According to PBEsol ΔSCF on r²SCAN+rVV10 geometries, a Hf atom (bonded to 4 N, and to O and F of the surface) of intact adsorbed Hf(NMe2)4 on fluorinated monoclinic HfO2(001), with 7.6 bridging F per nm² (coverage 0.95 per nm²) (remark: its lab check passed, but had no case like this; one of several forms of this termination; the surface is metastable, as it has a lower form; less sure for a transition metal in a compound) has a Hf 4f7/2 binding energy shift relative to the substrate peak of -0.90 eV.